Computed values

At the rev-vdW-DF2 level, a sheet of Sn4SeS3 (space group Pm) (2 layers) shows a cleavage energy of 0.51 J/m^2. According to MACE-MPA-0 (machine-learned potential), neutral interstitial S (S(i)) in W4S7Se (space group P3m1) (vs. pure elements, 48 atoms/cell) (remark: doubtful: it includes the strain energy of another functional's geometry) has a defect formation enthalpy ΔHf of 2.86 eV. According to PBEsol, the (11-20) face of NaTaO3 (sodium tantalum oxide) (space group R3c) (8.2 Å thick) has an IP of 6.54 eV. At the PBEsol level, AgPdMn2As2 (space group P-4m2) (remark: not the ground state) shows a DOS within ~0.2 eV of EF of 0.621 states/eV per atom, a degree of spin polarisation around EF of -37.90 % and a maximum spin magnetic moment on a single atom of 3.643 Bohr magnetons. According to PW91, YRe2SiC (space group Cmcm) has an enthalpy of formation of -0.49 eV atom⁻¹. According to MACE-MPA-0 (machine-learned potential), PtAg3 (111) (space group Pm-3m) (9.3 Å thick) has a surface energy of 0.86 J/m^2. At the RPBE+D3 level, a neutral Si antisite on the C site (SiC) (site 1 of 2) in Si6GeC5 (space group P31m) (vs. pure elements, 36 atoms/cell) (remark: doubtful: it includes the strain energy of another functional's geometry) shows a defect formation enthalpy ΔHf of 2.99 eV. At the WC level, zinc-blende indium(III) arsenide shows a computed highest occupied to lowest unoccupied eigenvalue gap of 0.000 eV. At the MACE-MPA-0+D3(BJ) (machine-learned potential) level, Ga replacing Mg (GaMg) in MgAl2SiO6 (space group P-3m1) (1-in-4 replacement) shows a substitution energy E_sub of 1.43 eV. At the PBE level, ZnNi2O4 (space group Fd-3m) (remark: doubtful: it includes the strain energy of another functional's geometry) shows an enthalpy of formation of -0.98 eV atom⁻¹. At the rVV10 level, H4FeMnO4 (space group P2/m) (remark: not the ground state) shows a lattice constant a of 4.583 Å, a cell parameter along the b axis of 3.318 Å, a cell length c of 5.766 Å, a theoretical density of 3.386 g/cm³, a ⟨dNN⟩ of 1.218 Å and a conventional unit cell angle β of 90.00 degrees. At the PBEsol level, a neutral Si-on-Ge antisite in GeSi2N4 (space group Cc) (28-atom cell) shows an average outward breathing displacement of the defect's nearest neighbours of -0.086 Å and a maximum host-atom displacement of 0.091 Å. At the PBEsol level, In2GaP2As (11-20) (space group P3m1) (4.1 Å thick) shows an IP of 5.37 eV. According to LDA, magnesium aluminum oxide spinel (space group Fd-3m) has an enthalpy of formation of -3.35 eV atom⁻¹. Experiment gives it a formation enthalpy of -2307.8 kJ/mol (spinel). At the PBE level, elemental silicon-I shows a lattice constant a of 5.470 Å, a theoretical density of 2.279 g/cm³, a ⟨dNN⟩ of 2.369 Å and an average distance from Si to its 4 nearest neighbors of 2.369 Å. In experiments on it, a = 5.431 Å (face-centred cubic) and the density is 2.33 g/cm³ (diamond type). At the MACE-MPA-0 (machine-learned potential) level, neutral interstitial Ag (Ag(i)) in CuAg7O4 (space group R-3m) (vs. pure elements, 24 atoms/cell) shows a defect formation enthalpy ΔHf of 1.07 eV.